Crystal & Symmetry & Case & Method & Calculated band gap [eV] \\
\hline
SrPd5 & F-43m & - & HSE06 & 0.00 \\
Sr3CaSe4 & Pm-3m & +3.38% shear strain between [110] and [001] & GW (G₀W₀@PBE) & 3.35 \\